Computed values

Within r²SCAN on an unrelaxed geometry taken from a crystal, gaseous Mn(C10H27Si3)(C9H21Si2) (C10H27Si3 has SMILES C[Si](C)(C)[C-]([Si](C)(C)C)[Si](C)(C)C, C9H21Si2 has SMILES C[Si](C)(C)C=C[CH-][Si](C)(C)C) (from the crystalline phase in P-1 with Z_prim = 2) is found to have an energy of the S = 3/2 state relative to the S = 5/2 state of 113 kJ/mol and an energy of the S = 1/2 state relative to the S = 5/2 state of 206 kJ/mol.